Relaxed structures from a DFT study of an N vacancy near the interface of amorphous Al2O3 on amorphous Si3N4

They can include metastable forms and reference structures, such as a clean host or a free molecule. Learned potentials proposed many of the starting structures, and made any amorphous part.

A periodic cell (Al104N143O156Si108, charge +2, net moment 1 μB), relaxed in HSE06:
511
Lattice="11 11 0 -11 11 0 0 0 22.616" pbc="T T T"
Si 0.849 6.189 0.146
Si 0.921 17.151 0.131
O 0.091 4.725 0.234
Si -5.186 12.143 0.245
Si 5.894 12.105 0.233
N -4.404 13.693 0.245
N 6.65 13.65 0.233
N 4.506 4.864 0.303
O 0.136 15.714 0.251
N 4.563 15.825 0.257
N 0.102 10.251 0.441
N -0.273 12.943 0.412
N 0.145 21.179 0.435
N -0.267 1.883 0.451
O 0.004 7.529 0.499
O 0.076 18.475 0.498
Si -0.873 8.895 0.709
Al 1.973 9.905 0.731
Si -0.805 19.813 0.683
N 2.265 3.215 0.79
Al -8.969 9.89 0.777
N 2.325 14.203 0.764
Si -5.018 15.215 0.775
Si 6.032 15.183 0.753
Al -2.17 2.357 0.963
Al -2.217 13.422 0.957
O -2.414 11.629 1.143
Si -7.864 12.729 1.092
Si 3.192 12.718 1.059
N 2.164 6.029 1.191
O 8.708 11.526 1.162
N 2.236 17.005 1.172
Si 3.116 4.611 1.286
N 1.961 11.621 1.308
Si 3.189 15.596 1.261
Si 3.243 7.327 1.431
N 6.975 8.977 1.379
N -4.088 9.143 1.398
N -9.069 11.599 1.391
Si 3.331 18.298 1.406
Si 0.293 11.675 1.504
N -2.4 17.204 1.535
Si 0.243 0.553 1.567
N -2.212 6.03 1.654
N 6.188 11.484 1.802
N -4.958 11.572 1.82
N -8.484 8.661 2.032
N 2.414 8.697 2.03
Si -3.515 10.723 1.99
Si 7.646 10.659 2.048
Si -2.854 18.773 2.099
N -1.533 19.889 2.196
N -4.543 4.646 2.333
N -1.497 9.007 2.262
N -6.278 6.987 2.381
N 4.622 7.021 2.446
N -4.579 15.729 2.354
Si -5.122 8.339 2.536
N -6.969 12.88 2.548
N 4.072 12.855 2.538
Si -2.333 7.487 2.608
Si 5.719 8.375 2.572
N -2.158 3.148 2.68
Si -2.831 4.736 2.66
N -2.144 14.344 2.679
Si -2.859 15.936 2.657
N 3.639 4.48 2.974
N 4.733 9.66 3.049
Si 4.973 11.432 3.003
N 3.714 15.472 2.952
Si -6.14 11.391 3.066
N -0.123 11.401 3.144
N -0.047 0.053 3.201
Si 5.043 5.45 3.172
N -6.14 9.568 3.167
Si 5.13 16.45 3.155
N -3.887 7.462 3.345
N 7.042 7.639 3.402
Si 3.081 9.39 3.442
Si -7.783 9.263 3.475
Si -1.308 10.156 3.576
N -2.914 10.806 3.637
Si 9.723 9.729 3.715
N 8.155 10.618 3.725
Si -7.655 13.925 3.715
Si 3.371 13.945 3.699
N -8.095 10.939 3.907
N 2.723 11.026 3.896
N 1.643 13.648 3.94
N 1.67 2.449 3.969
N -1.47 7.204 4.012
Si -9.657 11.762 4.025
N 0.347 4.874 4.101
Si 1.252 11.967 4.078
N 0.333 16.243 4.205
N -2.505 16.498 4.289
Si -2.128 3.085 4.431
N -2.559 4.964 4.444
Si -2.06 14.012 4.364
N 5.622 11.698 4.536
N -5.387 11.768 4.543
Si -0.832 5.805 4.668
Si -3.748 6.421 4.71
Si -0.853 17.241 4.694
Si -3.857 17.536 4.679
N -1.238 19.218 4.656
N -5.286 5.63 4.783
N 5.657 5.687 4.78
Si 0.7 14.798 4.94
Si 0.708 3.529 4.963
Si -3.798 11.444 4.968
Si 7.222 11.382 4.978
N -8.248 8.798 5.119
N 2.742 8.89 5.13
N -0.945 9.52 5.143
N -3.292 13.248 5.252
N 7.686 13.152 5.272
N 3.996 13.77 5.333
N -6.964 13.854 5.338
N -0.737 13.893 5.432
N -0.763 2.757 5.494
Si -1.631 7.973 5.543
Si -8.237 10.494 5.61
Si 2.649 10.597 5.578
N -9.803 11.233 5.684
N 1.109 11.363 5.713
Si -6.098 12.447 5.892
Si 4.885 12.383 5.883
N -3.326 7.477 5.981
N -3.606 18.366 6.135
N -0.703 6.692 6.176
Si -1.955 18.902 6.207
N 7.05 10.135 6.306
N -3.8 10.316 6.325
Si -0.116 21.448 6.348
Si 5.284 5.573 6.438
Si -0.151 10.463 6.351
Si 5.197 16.512 6.404
N -0.988 17.525 6.388
N 1.523 3.772 6.483
Si 2.949 7.96 6.508
N 1.466 14.798 6.503
Si 2.94 18.826 6.475
N -7.159 11.325 6.619
N 3.793 11.29 6.613
Si 3.203 3.543 6.677
N -6.38 7.223 6.702
N 4.784 7.48 6.749
Si 3.138 14.447 6.675
Si -3.78 13.942 6.794
Si 7.175 13.875 6.791
Si 6.412 8.543 6.858
N 3.818 5.1 7.031
N 9.598 11.435 6.957
N -1.304 11.565 6.987
N 3.773 15.955 7.02
Si -1.015 2.109 7.138
Si -3.792 8.672 7.066
Si -0.94 13.214 7.142
N 1.879 6.803 7.222
N 6.062 12.588 7.153
N -4.906 12.675 7.156
N 6.263 15.341 7.242
N 1.808 17.729 7.2
N -4.708 15.399 7.256
Si 0.185 6.525 7.55
Si 8.265 10.48 7.483
Si -2.65 10.721 7.527
N 0.436 9.484 7.625
Si 0.142 17.45 7.604
N -2.058 19.912 7.574
N 0.512 20.481 7.612
N -2.207 9.036 7.664
N -2.386 2.871 7.8
N -7.786 8.99 7.813
N -2.342 13.946 7.794
N 3.161 9.039 7.89
Si 0.857 3.908 8.085
N 3.48 13.538 8.108
N -7.455 13.596 8.092
Si -6.425 7.996 8.218
Si 3.522 11.848 8.22
Si -7.44 11.898 8.208
Si 0.88 14.94 8.157
Si 2.931 16.848 8.213
Si 2.898 5.864 8.254
N 0.24 2.346 8.408
N -0.294 5.087 8.441
Si 4.462 8.082 8.426
N 0.268 13.384 8.444
N -4.799 8.423 8.532
N 6.112 8.486 8.611
Si -0.842 8.881 8.617
Si -9.112 9.696 8.622
N -0.306 16.053 8.563
Si -0.727 19.878 8.619
Si 1.786 9.7 8.668
N -8.908 11.363 8.813
N 2.046 11.351 8.843
Si 6.275 12.072 8.8
Si -4.715 12.155 8.812
N -0.306 7.384 8.944
N 2.132 4.592 9.025
N 7.589 10.942 8.99
N -3.385 11.074 9.034
Si 6.035 15.032 9.02
Si -4.951 15.095 9.038
N -0.26 18.371 8.986
N 2.161 15.617 9.065
N 3.748 6.881 9.42
N -6.21 11.543 9.371
N 4.765 11.483 9.367
N 3.821 17.885 9.36
Si -2.708 3.239 9.461
N 6.715 13.512 9.546
N -4.264 13.595 9.547
Si -2.678 14.307 9.46
Si 3.264 3.454 9.577
N -3.508 4.793 9.569
Si 3.262 14.441 9.585
N -3.491 15.864 9.576
Si 1.183 1.551 9.658
Si 1.175 12.563 9.688
Si -0.411 6.045 9.927
N -1.096 9.801 9.979
N -6.334 15.34 9.993
N 4.677 15.297 9.997
Si -0.391 17.058 9.997
N -1.085 20.788 9.954
N 1.619 20.178 10.243
Si -4.803 8.45 10.271
Si 6.179 8.462 10.329
N 1.572 9.172 10.288
Si 8.38 10.317 10.408
Si -2.628 10.352 10.426
N 2.322 2.485 10.605
N 2.321 13.484 10.628
Al -7.923 8.126 10.677
N -1.636 3.089 10.79
O -4.697 6.755 10.818
O 6.285 6.77 10.85
Al 3 8.126 10.77
N -6.301 9.123 10.79
N 4.648 9.101 10.805
N -1.643 14.115 10.814
N 0.268 0.846 10.946
Si -3.335 5.741 10.876
O -1.789 6.198 10.875
Si -6.418 10.867 10.929
Si 4.547 10.857 10.943
Si -3.325 16.776 10.909
O -1.779 17.232 10.937
Si 0.306 21.064 10.94
Si 0.272 10.083 10.971
N 0.251 11.866 10.969
Al 4.577 16.809 11.021
Al 4.569 5.809 11.071
O 0.72 5.94 11.05
O 0.738 16.946 11.108
N -3.53 9.066 11.19
N 7.467 9.063 11.226
Si -1.169 1.61 11.535
N -2.371 11.471 11.649
N 8.621 11.466 11.604
Si -1.181 12.632 11.56
O -7.758 11.141 11.875
O 3.219 11.143 11.892
O 3.453 17.911 11.922
O 3.424 6.894 11.97
N -5.329 11.426 12.128
N 5.657 11.4 12.129
Al -8.353 12.777 12.286
Al 2.638 12.786 12.307
Al -1.768 4.004 12.403
O -3.323 4.989 12.419
O -0.024 9.641 12.448
Al -1.765 15.029 12.428
O -3.328 16.006 12.44
O -0.025 20.607 12.407
O 4.967 5.181 12.815
Al 0.938 5.812 12.755
O 4.967 16.181 12.798
Al 0.954 16.81 12.8
Al -3.646 11.32 12.889
Al 7.359 11.305 12.861
Al -3.688 8.469 12.966
Al 7.316 8.462 12.999
O -7.015 13.776 13.077
O 3.99 13.77 13.085
O -1.206 2.322 13.153
O -0.426 4.703 13.238
O -1.21 13.347 13.177
O -0.428 15.721 13.278
O 1.995 4.464 13.35
Al -6.222 10.228 13.407
Al 4.785 10.23 13.433
Al -5.668 12.75 13.433
Al 5.339 12.747 13.428
O 1.996 15.451 13.376
Al -6.687 7.246 13.459
O -4.824 7.244 13.458
Al 4.307 7.249 13.493
O 6.167 7.247 13.487
O 1.426 1.718 13.693
O 1.117 7.209 13.695
Al -1.068 9.73 13.746
O 1.42 12.72 13.714
O 1.153 18.208 13.726
Al -1.051 20.716 13.72
Al -4.498 5.496 13.807
O -2.12 8.274 13.808
Al -4.501 16.499 13.828
O -2.11 19.263 13.814
Al 0.646 3.379 13.912
Al 3.682 4.408 13.949
O -7.061 8.856 13.885
O 3.928 8.863 13.889
O 6.623 9.849 13.909
O -4.375 9.851 13.894
O -3.934 12.783 13.928
O 7.077 12.769 13.9
Al 0.633 14.377 13.936
Al 3.696 15.409 13.948
O -2.262 10.922 14.245
O 8.747 10.908 14.214
O -6.532 11.578 14.48
O 4.486 11.584 14.495
O 3.817 6.17 14.796
Al -2.208 12.723 14.84
Al 8.802 12.711 14.813
O 3.829 17.172 14.78
O 0.273 9.861 14.915
O 0.287 20.863 14.886
Al 0.878 8.193 15.027
Al -9.999 11.543 15.04
Al 0.898 19.205 15.037
O -3.136 5.971 15.078
Al 0.993 11.539 15.052
O 5.961 15.281 15.147
O -3.137 16.976 15.097
O -5.047 15.293 15.157
Al -2.185 7.423 15.404
Al -2.174 18.422 15.412
O -2.254 3.418 15.473
O -2.256 14.432 15.503
Al -3.53 10.268 15.559
Al 7.471 10.274 15.556
O -0.501 1.25 15.702
O 0.556 3.563 15.686
O 3.386 3.681 15.662
O -0.502 12.268 15.709
O 0.549 14.582 15.711
O 3.397 14.681 15.669
O -0.474 7.387 15.961
O -0.464 18.396 15.964
O -8.671 11.134 16.112
O 2.334 11.132 16.109
Al -3.53 4.572 16.178
O 2.199 8.279 16.196
Al -6.749 11.263 16.202
Al 4.25 11.266 16.214
Al -3.543 15.574 16.191
Al 3.117 17.766 16.244
O 2.213 19.284 16.208
Al 3.095 6.759 16.256
O -2.894 8.775 16.332
O 8.112 8.781 16.33
O -4.974 10.691 16.44
O -2.839 11.869 16.427
O 8.162 11.86 16.407
O 6.029 10.679 16.46
Al -6.052 14.465 16.506
Al 4.962 14.462 16.507
Al -0.938 3.569 16.633
O 1.748 5.677 16.599
O 1.766 16.687 16.6
Al 1.973 3.925 16.697
Al -0.94 14.572 16.666
Al 1.984 14.934 16.698
O -6.123 12.764 16.884
O 4.89 12.76 16.898
Al 0.161 6.283 17.189
Al 0.18 17.29 17.181
O -1.222 5.179 17.332
Al -8.673 9.726 17.273
Al 2.318 9.72 17.265
Al -4.389 12.302 17.287
Al 6.624 12.301 17.292
Al -1.09 11.809 17.357
Al 9.908 11.805 17.354
O -4.193 14.192 17.352
O 6.828 14.187 17.353
O -1.222 16.197 17.361
O -4.197 5.667 17.564
O -7.024 10.123 17.598
O 3.97 10.116 17.6
O -4.211 16.674 17.578
O 4.14 6.823 17.666
O 4.161 17.814 17.658
O -1.412 2.485 17.952
O -1.419 13.484 17.977
O -1.442 10.193 18.057
O 9.519 10.209 18.105
O 4.563 15.149 18.1
O -6.459 15.157 18.098
Al -5.143 6.968 18.23
Al 5.833 6.964 18.248
Al -2.798 8.961 18.223
Al 8.19 8.951 18.207
O 1.502 3.409 18.32
O -4.64 8.607 18.301
O 6.362 8.6 18.315
O 1.509 14.418 18.32
O 0.464 0.8 18.373
O 0.483 11.805 18.361
O 1.328 9.264 18.601
Al -5.586 10.101 18.634
Al 5.416 10.1 18.624
O 1.322 20.265 18.597
Al -4.697 15.313 18.745
Al 6.316 15.32 18.745
O 0.812 6.434 18.806
O -2.041 7.442 18.823
O -4.3 11.39 18.841
O 6.73 11.365 18.841
O 0.796 17.431 18.805
O -2.029 18.454 18.797
Al 3.635 6.217 19.299
Al -0.035 10.287 19.28
Al -1.806 16.744 19.301
Al 3.669 17.218 19.3
Al -0.025 21.286 19.302
Al 1.467 1.903 19.429
Al -1.823 5.77 19.379
Al 1.482 12.906 19.422
Al -1.787 3.154 19.509
Al -1.8 14.136 19.543
O -3.083 4.461 19.604
Al -7 14.364 19.649
O -3.091 15.453 19.592
O -7.746 12.785 19.707
O 3.274 12.79 19.718
Al 4.027 14.368 19.658
O -0.66 4.472 19.76
O -5.62 6.154 19.84
O -0.658 15.447 19.763
Al 1.274 18.808 19.849
Al 1.089 4.799 19.93
O 5.342 6.16 19.852
Al 1.254 7.821 19.856
Al 1.101 15.787 19.908
O 2.931 4.784 19.989
O 3.065 7.713 20.012
O 2.952 15.787 19.972
O 3.082 18.72 19.991
O -3.002 9.453 20.08
O 7.967 9.414 20.163
O -6.48 10.161 20.166
O 4.532 10.158 20.168
O -5.317 14.42 20.194
O 5.712 14.412 20.197
Al -3.115 11.289 20.305
Al 7.929 11.288 20.287
O -0.149 8.785 20.406
O -1.216 11.272 20.447
O -2.9 13.083 20.394
O 8.133 13.077 20.354
O -0.131 19.765 20.411
O 9.792 11.224 20.493
Al -1.801 8.182 20.602
Al -1.769 19.145 20.571
O -9.598 11.503 20.703
O 1.405 11.528 20.706
O 1.007 3.118 20.93
O 1.05 14.133 20.917
Al -7.671 11.341 20.968
Al 3.339 11.343 20.964
O -1.921 17.427 21.018
O -1.912 6.448 21.086
O 1.151 17.276 21.141
O 1.119 6.301 21.159
Al -6.893 8.698 21.177
Al 4.083 8.702 21.178
Al -3.81 14.403 21.227
Al 7.237 14.395 21.22
O -5.076 8.093 21.475
O 5.883 8.088 21.485
Al -0.046 0.496 21.726
Al -0.07 11.53 21.692
Al -5.647 6.328 21.842
Al 5.283 6.332 21.846
O 6.804 11.047 21.811
O -4.26 11.071 21.812
O -8.107 9.766 21.909
O 2.862 9.77 21.881
Al 7.107 9.227 22.039
O -4.135 5.239 22.204
Al -3.947 9.247 22.191
O -4.205 16.258 22.185
O -2.192 3.714 22.275
O -2.14 8.785 22.281
O -2.232 14.765 22.282
O -2.11 19.686 22.289
N -6.836 12.204 22.423
N 4.239 12.15 22.431
Al -2.348 16.512 22.445
Al -2.258 5.469 22.519
O -7.069 7.432 22.481
O 3.897 7.47 22.528
Si 0.766 3.23 22.59
Si 0.814 14.241 22.57
